Calculated properties

[r²SCAN] low-density a-InGaZnO₄ (ρ = 5.24 g/cm³), O atom (bonded to 2 In, 1 Ga and 1 Zn; to 1 In, 1 Ga and 1 Zn without the defect; 3.39 Å from the defect) at interstitial H (charge -1; as a hydroxyl; nearest metals Zn at 2.4 Å, Zn at 2.4 Å, Ga at 2.6 Å, In at 2.9 Å and In at 3.5 Å) (remark: such values missed their lab check; a learned potential made the glass; it may ionize in a larger cell; metals trap two of the electrons, and in HSE06 such forms are almost never as stable as charge +1; the sign means little, as η is near 1): electric quadrupole coupling constant C_Q of the O-17 nucleus = -2.44 MHz, quadrupolar asymmetry parameter ηQ = 0.90
[r2SCAN + T-matrix and Boltzmann transport] 4H-SiC (P6₃mc), C-site Cl, 4H, hexagonal carbon site, +3 charge state, defect density 1e20 cm⁻³, electron-phonon scattering neglected (remark: this method missed its lab check on dopants that give free carriers; the defect's scattering is probably a little low): phonon thermal conductivity normal to the c-axis at 300 K = 237 W m⁻¹ K⁻¹, lattice thermal conductivity along the c axis at 300 K = 209 W m⁻¹ K⁻¹
[r2SCAN+rVV10//rev-vdW-DF2] reaction CH₂* + O* → CH* + OH* on the Ir(211) surface (remark: the same calculation in rev-vdW-DF2 missed its lab check): ETS − EIS, with the reactants adsorbed separately as the initial state = 1.68 eV
[r2SCAN+rVV10] Ru(0001)-(1×1)-H with H in all fcc hollows, surface Ru atom (bonded to 2 H and 9 Ru, and to O of the adsorbate; level with the adsorbate-free surface's top heavy atom; one of 3 alike) beside reacted HCHO (turned into CH3O (with H from the slab, on Ru)), adsorbed at an areal density of 0.99/nm² (remark: other products may be lower): Ru–H bond length = 1.88 Å, minimum Ru–Ru bond length = 2.63 Å, d_max(Ru–Ru) = 2.74 Å, Ru(surface)-O(adsorbate) bond distance = 2.13 Å
[HSE06 ΔSCF on r2SCAN+rVV10 geometries] dried amorphous SiO2, with strained, exposed Si and 1.4 free OH per nm², O atom (in C4H10O3P; bonded to P; accepting an H bond from O) of reacted BuPO3H2 (split into C4H10O3P (on Si) and H (on O)), coverage 0.69 per nm² (remark: not checked against measurements; one small patch, and a learned potential made the glass; the surface is metastable, as it has a lower form; other products may be lower): core-level O 1s binding-energy shift (relative to O bonded to P in gaseous BuPO3H2) = 0.40 eV
[rev-vdW-DF2] MnP-type RhSi(011) (axes b < a < c), Si-terminated, with an atomic I adlayer, 1.58 nm² of surface per periodic cell (remark: lies above a mixture of thinner and denser layers in rev-vdW-DF2): work function of the adsorbate-covered surface at 8.2 per nm² = 5.02 eV, Δq_Bader per adsorbate (mean, negative for electron gain) at 8.2 nm⁻² = -0.22 e, work function of the adsorbate-covered surface at 8.8 per nm² = 5.01 eV, Δq_Bader per adsorbate (mean, negative for electron gain) at 8.8 nm⁻² = -0.19 e
[optB88-vdW//rev-vdW-DF2] an adlayer of atomic Cl on Si-terminated C49-TiSi2(021) (axes a < c < b), 1.36 nm² cell (remark: not checked against measurements; the surface itself rearranges; at best metastable in rev-vdW-DF2; may be far too high, as forms that rebuild the surface were set aside): average formation energy per adsorbate with respect to Cl₂ gas, 11.1 adsorbates/nm² = -1.92 eV
[B2GP-PLYP-D3(BJ)//ωB97X-D3(BJ)] the gas-phase dissociation BBr3(SMe2) → BBr2(SMe2) + Br (remark: not checked against measurements): BDE(0 K) = 3.93 eV
[harmonic transition-state theory on rev-vdW-DF2] Al(CH₃CH(CH₂)CH₃)(CH₂CHCH₂)* → Al(CH₂CHCH₂)* + CH₃CH(CH₂)CH₃* on RhAl(110) (mixed Al/Rh termination) (remark: this method missed its lab check on barriers): log10(k1/s⁻¹), forward step, T = 200 °C = 4.2, log10(k1/s⁻¹), forward step, T = 300 °C = 5.7, log10(k1/s⁻¹), forward step, T = 400 °C = 6.8, log₁₀(k_−1/s⁻¹), reverse step, per site with θ = 1 for each reacting adsorbate, T = 300 °C = 9.1
[rev-vdW-DF2] reaction between adsorbed Al(N(CH₃)₂)2 and adsorbed CuCl that yields adsorbed Al(N(CH₃)₂)2Cl and an adsorbed Cu atom on the Al-terminated (001) surface of θ-CuAl₂ (remark: this method puts whole depositions too far uphill; the surface itself rearranges): ΔE of reaction with adsorbates at infinite separation = -0.47 eV
[harmonic transition-state theory on rev-vdW-DF2] the reaction MoF6* → MoF5* + F* on Mo(321) precovered with 10.8 H per nm², 1.11 nm² cell (remark: this method missed its lab check on clean surfaces' barriers; an adsorbed state may be short-lived; a ligand has nearly left the adsorbed molecule; may be too fast, as any rise to the separated fragments isn't counted; further bonds break past the saddle): log10(k1/s⁻¹), forward step, T = 200 °C = 12.4, log10(k1/s⁻¹), forward step, T = 300 °C = 12.4, log10(k1/s⁻¹), forward step, T = 400 °C = 12.4
[r2SCAN+rVV10] HF adsorbed on zinc-blende ZnS(110), with one H2S for each top Zn, a third of them split into SH and H, molecularly adsorbed at 0.82 per nm² (remark: the surface is metastable, as it has a lower form): S-H(surf)···F hydrogen bond length (shortest, H···F) = 1.86 Å, largest change in fluorine-hydrogen bond length on adsorption = 0.049 Å
[PBEsol] osbornite (TiN), Ti-vacancy-assisted migration of Ti-site Re, path: the lowest for long-range travel (remark: a rival form or path lies close; not checked against measurements): migration energy Em at ΔV/V0 = -1.5% (hydrostatic) = 4.422 eV, migration energy Em at ΔV/V0 = +1.5% (hydrostatic) = 4.033 eV, Em at -2% biaxial (001) in-plane strain, most favourable orientation = 4.311 eV, Em at +2% biaxial (001) in-plane strain, most favourable orientation = 3.511 eV, lowest migration barrier over all orientations with uniaxial stress along [100] giving -1% strain = 4.155 eV, lowest migration barrier over all orientations with uniaxial stress along [100] giving +1% strain = 4.075 eV
[transition-state theory on ωB97M(2)//PBE0-D3(BJ)] gas-phase reaction Ti(NEtMe)4 → Ti(NHMe)(NEtMe)3 + C2H4 (remark: not checked against measurements): log10 of the high-pressure-limit rate constant in s⁻¹ at 200 °C = -17.3, log10 of the high-pressure-limit rate constant in s⁻¹ at 300 °C = -11.9, log10 of the high-pressure-limit rate constant in s⁻¹ at 400 °C = -8.2
[rev-vdW-DF2] Si(100)-(2×1):H,OH (one of each per dimer, OH at the same end of every dimer in a row), band of the antisymmetric C-H stretch of CH3 bonded to N (the lower in wavenumber of 2 such; 4 modes per cell) at the reacting site after the step O-H* + Hf(NEtMe)4 → O-Hf(NEtMe)3* + HNEtMe, cell covering 1.2 square nanometres (remark: the product may have lower forms): average length of the bonds undergoing the stretching vibration = 1.109 Å
[r2SCAN+rVV10] clean (110) surface of tungsten, reaction AlCl3 → AlCl2* + Cl* at a full inhibitor layer of aniline (bound by aniline → C6H6N* + ½ H2; 2.0 per nm²), less one molecule per cell,, cell footprint 1.48 nm²: length of the reacting Al–Cl bond in the transition-state structure = 2.64 Å, length of the reacting Al–W bond in the transition-state structure = 2.75 Å, length of the reacting Cl–W bond in the transition-state structure = 2.54 Å
[r2SCAN-D4/SMD//B3LYP-D4] splitting of GeH₃-OH at its Ge-O bond by H₃PO₄ with water as the solvent, 3 additional explicit H₂O, etchant at 1 mol L⁻¹, associative reaction path (remark: this method missed its lab check; the change with temperature is unreliable): log10(k_Eyring/s⁻¹) per bond at 80 °C with 1 mol/L etchant = 4.6, log10(k_Eyring/s⁻¹) per bond at 160 °C with 1 mol/L etchant = 4.5
[LDA on r2SCAN+rVV10 geometries] a shorted capacitor of polar (Pca21) Hf0.5Zr0.5O2 (111) between Ru(0001) electrodes, 6 cation planes thick, ordered alloy, at +1% biaxial strain, hcp Ru strained to fit the film, abrupt single-domain model, polarization counted from cubic fluorite (remark: not checked against measurements): out-of-plane electric field in the film (negative when opposite to the polarization) = 1.2 MV/cm
[HSE06 ΔSCF on r2SCAN+rVV10 geometries] gaseous bis(acetylacetonato)zinc (Zn(acac)2), C atom (bonded to O and 2 C; one of 4 alike), isolated molecule (remark: its lab check passed, but lacked some of these elements): binding energy Eb of the carbon 1s level with respect to the vacuum level on a scale anchored to one measured peak = 292.63 eV, ΔBE(C 1s) vs. gas-phase CH₄ (reference C bonded to 4 H) = 1.79 eV
[r²SCAN] wurtzite Al₀.₆₇Sc₀.₃₃N with Ca on 12.5% of the cation sites and compensating vacancies on 4.17% of the N sites, fully relaxed, single Al₂₆Sc₁₆Ca₆N₄₆ SQS (remark: the same calculation in HSE06 missed its lab check): calculated E_gap (counting any defect levels) = 2.1 eV
[transition-state theory on optB88-vdW//r2SCAN+rVV10] amorphous Si₃N₄ surface with 4.3 NH₂ nm⁻² and 4.3 NH nm⁻², reaction N-H* + Ru(EtCp)2 → N-Ru(EtCp)* + EtCpH (Ru(EtCp)2 = bis(ethylcyclopentadienyl)ruthenium) at a full inhibitor layer of benzoic acid (bound by PhCOOH + NH2* → C7H5O2* + NH3; 4.3 per nm²), in-plane cell area 1.16 nm², pressure of the gas 10 Pa (remark: not checked against measurements; from a constrained structure, not a true saddle; its edge-sharing tetrahedra may be unusually reactive; one patch of a glass that a learned potential made; the slab has a lower form; with estimated vibrations): activation energy of the reaction from the adsorbed state, from the local Arrhenius slope at 250 °C = 9.89 eV, log10 of the first-order rate constant for reaction of the adsorbed species, in s⁻¹, at 250 °C = -82.3, log10 of the reaction probability per impingement at T = 250 °C = -92.8
[r2SCAN+rVV10//rev-vdW-DF2] gaseous GaC6H16NO in the saturated vapor over solid Ga2(dmae)2(Me)4, molecular crystal, space group Pna21, hypothetical packing copied from the In analogue (remark: the same calculation in rev-vdW-DF2 missed its lab check on differences between like compounds; melting and decomposition are ignored): yi at T_sat(1 Torr) = 0.14
[r2SCAN-D4//ωB97X-D3(BJ)] protolysis reaction WCl₅(g) + CH₃CH(CH₃)OH(g) → W(CH₃CH(CH₃)O)Cl₄(g) + HCl(g) (remark: the same calculation in ωB97M-V missed its lab check on activation energies; strong spin-orbit coupling is left out): enthalpy barrier at 298 K with respect to the free reactants on the doublet potential energy surface = -29.7 kJ/mol
[r²SCAN] ZnTe (F4̄3m), perfect dislocation of 60° character, Burgers vector 1/2⟨110⟩, line along ⟨110⟩, glide plane (111), core structure: glide set, with a 5/7 ring and a single period, dipole array with cores 21 Å apart (remark: the same calculation in HSE06 missed its lab check; the cell has little or no gap, so it may not be converged): highest occupied level relative to the bulk VBM, over both cores (bulk band gap 1.8 eV) = 0.73 eV, energy of the lowest empty state with respect to the top of the bulk valence band, taken over both cores, at a bulk energy gap of 1.8 eV = 0.77 eV